MnP(001) in Pnma, 11.6 Å film / WC / DOS near E_F (about ±0.2 eV): 0.645 states/eV per atom / degree of spin polarisation around E_F: -26.35 % / max. atomic spin moment m_s: 1.983 Bohr magnetons